Computed values

formula	system	method	remark	result
amorphous Ga-Zn mixed oxide with a molar Ga-to-Zn ratio of 2:1	O atom (bonded to 2 Ga and 1 Zn; 3.88 Å from the defect) at interstitial H (charge -1; as a hydroxyl; nearest metals Zn at 2.3 Å, Ga at 2.4 Å, Ga at 2.5 Å, Zn at 2.6 Å and Ga at 3.3 Å)	r2SCAN meta-GGA	such values missed their lab check; a learned potential made the glass; it may ionize in a larger cell; metals trap two of the electrons; the sign means little, as η is near 1	quadrupole coupling C_Q of ¹⁷O -5.05 MHz; field-gradient asymmetry η 0.98
hydroxylated wurtzite ZnO(10-10), with 3.0 terminal OH, 3.0 bridging OH and 3.0 H2O per nm²	etch step *Zn + *OH + HF(g) + H2O(g) → *Zn-F + H2O(g) + H2O(g) (HF turning OH into H2O, with H2O as the proton's relay), 1.34 nm² supercell	r2SCAN+rVV10	-	zero-point correction to the activation barrier (from the adsorbed state) -0.10 eV; zero-point correction to the transition-state energy (relative to the separated reactants) 0.09 eV; zero-point correction to the co-adsorption energy of both molecules before reaction 0.19 eV; zero-point correction to the reaction energy (from the separated reactants to the separated products) 0.01 eV
vapor-phase ligand metathesis of B(CH$_3$)$_3$ with GeH$_4$ giving BH(CH$_3$)$_2$ and GeH$_3$CH$_3$	-	CCSD(T)//ωB97X-D3(BJ)	not checked against measurements	reaction enthalpy at 298 K 21.6 kJ/mol
bare θ-TaN(0001), Ta termination	ordered monolayer of the thiol C18H38S (R-SH → RS* + ½ H2, R = octadecyl), 2-molecule cell, 5.38 molecules/nm²	r2SCAN+rVV10 on rev-vdW-DF2 geometries	not checked against measurements	work function of the uncoated surface 5.24 eV
hydroxylated monoclinic ZrO$_2$($\bar{1}$11) surface (4.5 bridging OH/nm²)	surface Zr atom (bonded to 6 O, and to Cl of the adsorbate; 1.5 Å below the adsorbate-free surface's top heavy atom; one of 2 alike) beside intact adsorbed AlCl3, adsorbed at a surface density of 0.75 × 10¹⁴ per cm²	r2SCAN+rVV10	a bond of the surface opens	shortest bond length Zr-O 2.05 Å; longest bond length Zr-O 2.27 Å; bond length Zr-Cl (to the adsorbate) 2.70 Å
dissociation of Ir(CH$_2$CHCH$_2$)(CO)$_3$* into Ir(CH$_2$CHCH$_2$)(CO)$_2$* and CO* on the Ir(211) surface precovered with CO at 7.7 nm⁻²	1.82 nm² surface supercell	r2SCAN+rVV10//rev-vdW-DF2	the same calculation in rev-vdW-DF2 missed its lab check on clean surfaces' barriers; an adsorbed state may be short-lived; it may split as it lands	activation barrier from the adsorbed reactant 0.05 eV
H$_3$O⁺-assisted hydrolysis of Al(OH)$_2$(H$_2$O)–PH$_2$ (a cluster mimicking AlP) at the Al–P bond in water	hydrolysis in 1 M etchant with 3 extra explicit solvent waters	ωB97M-V/SMD//B3LYP-D4	this method missed its lab check; includes the metal's uptake of water; the metal may hold too few waters	electronic energy of the reactant complex relative to the separated reactants -77.4 kJ/mol; electronic energy of the first transition state relative to the separated reactants (2 H transfers) -28.4 kJ/mol; electronic energy of the intermediate relative to the separated reactants (with the bond whole and no new group other than water on the metal) -131.2 kJ/mol; electronic energy of the second transition state relative to the separated reactants (Al-P breaks) -131.6 kJ/mol; electronic energy of the product complex relative to the separated reactants -141.5 kJ/mol
second intermediate in the aqueous cleavage of the Si-Ge bond of SiH(GeH3)(OH)-GeH3 (a cluster model of SiGe) by F⁻ with NH4⁺	3 further explicit waters, etchant at 1 mol/L, its parts already together, associative path; at this point: with the bond broken and a new group on the center	ωB97M-V/SMD//B3LYP-D4	-	intrinsic atomic orbital charge on the central Si 1.30 e; intrinsic atomic orbital charge on the leaving Ge -0.37 e; Si-F Wiberg bond order (new bond) 0.59